First-principles data

optPBE-vdW predicts that monoclinic Ni3CoFe2 [P2/m] has a net magnetic moment μ of 1.48 μB/atom.

DFT-PBEsol predicts that Fe3Co4Si2 [P-3m1] has a theoretical density of 7.950 g/cm³, a mean NN distance of 2.372 Å, a unit-cell edge length a of 3.907 Å, a unit cell dimension c of 7.260 Å and a mean distance d_avg of the 8 nearest atoms from the Si site of 2.390 Å.

vdW-DF2 predicts that tetragonal CrRb3O8 [I-42m] (constrained to the K3CrO8 lattice) has a net magnetic moment μ of 0.08 μB/atom.

OFR2 gives cubic GaCoRuTa [F-43m] (biaxially strained by -1% in the (111) plane) a net magnetic moment μ of 0.25 μB/atom.

PBEsol+SOC predicts that tetragonal GaRh2V [I4/mmm] has a net magnetic moment μ of 0.10 μB/atom.

PET-OMat-S (machine-learned potential) predicts that tetragonal Pd4CoY5 [P4/mmm] has a Hill-averaged shear modulus G_H of 32.59 GPa, a VRH Young's modulus of 87.07 GPa, a second-order elastic constant C11 of 135.7 GPa, a second-order elastic constant C12 of 60.96 GPa, a second-order elastic constant C13 of 66.79 GPa and a second-order elastic constant C33 of 135.5 GPa.

PET-OMat-S (machine-learned potential) gives monoclinic In2CaSiO6 [Cc] (under 4 GPa pressure) a cell volume per atom of 13.0 Å³/atom.

DFT-PBEsol predicts that hexagonal SnAgZr [P-62m] (remark: doubtful) has a density of states N(E) averaged over approximately E_F ± 0.2 eV of 0.596 states/eV per atom.

PET-OMat-S (machine-learned potential) gives rhombohedral CuCo3W2 [R-3m] a cell volume per atom of 12.3 Å³/atom.

DFT-r2SCAN predicts that tetragonal Bi3Ba6O2 [I4/mmm] has a unit-cell edge length a of 5.341 Å, a unit cell dimension c of 28.55 Å, a theoretical density of 6.046 g/cm³ and a mean NN distance of 2.912 Å.

DFT-r2SCAN gives TiV2Ga3 [Cmmm] a theoretical band-gap energy of 0.00 eV.

PBEsol+SOC gives L21 AlCo2Mn a density of states N(E) averaged over approximately E_F ± 0.2 eV of 0.522 states/eV per atom, a largest local magnetic moment (spin contribution) of 2.607 μ_B and a maximum magnitude of the site-projected orbital moment of 0.014 μ_B.